When a K dopant on a Sr site (K_Sr) in SrMg₅ in P4/mmm, tetragonal (1/9 substitution) is calculated with HSE06 hybrid DFT (remark: doubtful), the density of states within about 0.4 eV of the Fermi level is 0.387 states/eV per atom.
When a Si dopant on an Al site (Si_Al) in WCrFeAl in F4̄3m, cubic (1/8 substitution) is calculated with BEEF-vdW (remark: doubtful: it includes the strain energy of another functional's geometry), the substitution energy is -0.2 eV.
When a Sb dopant on a Si site (Sb_Si) in LaGa₂Si₂ in P3̄m1, trigonal (1/18 substitution) is calculated with r2SCAN meta-GGA, the lattice constant a is 4.324 Å, the lattice constant c is 6.829 Å, the mean distance from the doped site to its 4 nearest neighbours is 2.759 Å and the change in volume per atom is 1.489 %.
When a neutral Bi vacancy (V_Bi) in La₆AlBi in P4/mmm, tetragonal (pure-element reservoirs, 32-atom supercell) is calculated with MS-B86bl (remark: doubtful: it includes the strain energy of another functional's geometry), the formation energy is 3.7 eV.
When the (0001) surface of Sc2Ni6Si in P-3m1 (10.6 Å film) is calculated with DFT (PBEsol), the work function is 4.7 eV.
When the (101) surface of VWPd4 in P4/mmm (10.6 Å film) is calculated with DFT-LDA, the magnetic moment is 0.1 μB/atom.
When a neutral Bi vacancy (V_Bi) in PtAuBi₂ in R3̄m, rhombohedral (pure-element reservoirs, 28-atom supercell) is calculated with TPSS (remark: doubtful: it includes the strain energy of another functional's geometry), the formation energy is 0.8 eV.
We ran vdW-DF3-opt1 on the (10-10) surface of CdSn3Se4 in R-3m (6.0 Å film) and found that its ionization potential is 4.9 eV.
When a neutral O vacancy (Vac_O) (site 4 of 4) in VHf₂NbO₈ in Cmm2, orthorhombic (24-atom host supercell) is calculated with DFT (PBEsol), the density of states within about 0.4 eV of the Fermi level is 0.361 states/eV per atom, the spin polarisation near the Fermi level is 89.10 %, the net spin moment of the cell is 6.001 μB and the largest spin moment on one atom is 2.122 μB.
When SbGaS₂Te in Cc, monoclinic is calculated with HSE06 hybrid DFT, the calculated smallest direct gap is 1.802 eV and the hole mass (harmonic mean over directions) is 0.365 m_e.
When the (100) facet of Co₄Ni₃ in Immm, orthorhombic (4.9 Å thick film) is calculated with r2SCAN meta-GGA, the work function is 4.5 eV.
When PbMn₂Br₆ in C2/m, monoclinic is calculated with SevenNet-0+D3(BJ) (machine-learned potential), the formation energy is -1.1 eV/atom.
We ran EAM (force field) on the (110) facet of Ti₃Al₇ in C2/m, monoclinic (15.0 Å thick film) and found that its surface energy is 1.1 J/m2.
When the (101̄0) facet of La₃CoGa₃Ge₂ in P6̄2m, hexagonal (18.6 Å thick film) is calculated with r2SCAN meta-GGA, the mean distance to the nearest neighbour is 2.664 Å, the distance between the film's outermost nuclei is 17.35 Å and the shortest distance between two atoms is 2.455 Å.
We ran HSE06 hybrid DFT on IrPt₄NiSi₄ in Pm, monoclinic and found that its density of states within about 0.4 eV of the Fermi level is 0.303 states/eV per atom.
When Si substituting for Al in SrBi2Al2O7 in R32 (1 in 8) is calculated with PBEsol+D3, the calculated widest gap near the Fermi level is 2.949 eV and the calculated gap between filled and empty levels is 0.000 eV.
When Ga substituting for Pd in PdSe2 in Pa-3 (1 in 8) is calculated with SCAN+rVV10 (remark: doubtful: it includes the strain energy of another functional's geometry), the substitution energy is 0.3 eV.
We ran r2SCAN+SOC on a neutral Sc vacancy (V_Sc) in YScTe in P4/nmm, tetragonal (24-atom host supercell) and found that its density of states within about 0.4 eV of the Fermi level is 0.746 states/eV per atom.
We ran r2SCAN+rVV10 on Pt substituting for Li in ferroelectric LiNbO3 in R3c (1 in 14) (remark: doubtful) and found that its calculated widest gap near the Fermi level is 0.906 eV. Experiment gives undoped LiNbO3 (R3c) an optical gap of 3.78 eV.
When a neutral W vacancy in Rb2WClBr5 in I4mm (36-atom cell) is calculated with HSEsol (remark: doubtful: a missing or small moment may come from starting with too little spin, or none), the density of states within about 0.4 eV of the Fermi level is 0.430 states/eV per atom.
When neutral Ti on the Ag site (Ti_Ag) in Ti₃Ag₂ in I4/mmm, tetragonal (25-atom host supercell) is calculated with DFT-LDA, the density of states within about 0.4 eV of the Fermi level is 1.210 states/eV per atom.
We ran DFT-LDA on the (110) facet of Au₂GaSb in I4̄2d, tetragonal (11.2 Å thick film) (remark: doubtful: the cells may differ in a second way, such as a distortion that only some of them made, so their differences needn't come from the stated change) and found that its work function is 4.7 eV.
When the (001) facet of VCr₃ in Cmcm, orthorhombic (8.1 Å thick film) is calculated with optPBE-vdW (remark: doubtful: it includes the strain energy of another functional's geometry), the surface energy is 3.2 J/m2.
When a neutral In vacancy (V_In) (site 2 of 4) in In₆N₂P₃As in Cm, monoclinic (36-atom host supercell) is calculated with r2SCAN meta-GGA, the mean outward shift of the defect site's first shell of neighbours is -0.734 Å and the largest shift of a host atom is 2.126 Å.
When a neutral N-on-C antisite in HfZr3CN3 in Pm-3m (32-atom cell) is calculated with r2SCAN+rVV10, the density of states within about 0.4 eV of the Fermi level is 0.299 states/eV per atom.
When a F dopant on an O site (F_O) (next to 4 Sn) in a sheet of Sn₃CuO₄ (1/16 substitution) is calculated with DFT (PBEsol), the density of states within about 0.4 eV of the Fermi level is 0.142 states/eV per atom.
We ran DFT (PBEsol) on Ta₉V₃Nb₂ in P1, triclinic and found that its volume is 17 Å³/atom.
When the (100) facet of TiAl₂ in Pmmn, orthorhombic (6.2 Å thick film) is calculated with DFT-LDA (remark: doubtful: it includes the strain energy of another functional's geometry), the surface energy is 1.6 J/m2.
We ran r2SCAN meta-GGA on Cd substituting for Al in Ti3Mo3PtAl in R3 (1 in 4) and found that its lattice constant a is 7.075 Å, its lattice constant c is 8.688 Å, its mean distance from the doped site to its 12 nearest neighbours is 2.867 Å and its change in volume per atom is 0.819 %.
When the (100) surface of Hf2PdGe2 in P4/mbm (13.1 Å film) is calculated with DFT (PBEsol), the density of states within about 0.2 eV of the Fermi level is 0.552 states/eV per atom.
When Ag₄Al₅ in P1̄, triclinic is calculated with DFT (PBEsol), the elastic Debye temperature is 295.0 K.
When neutral Au on the Al site (Au_Al) (site 2 of 3) in Sr₂MgAu₃Al₄ in P4̄m2, tetragonal (30-atom host supercell) is calculated with HSE06 hybrid DFT, the density of states within about 0.4 eV of the Fermi level is 0.419 states/eV per atom.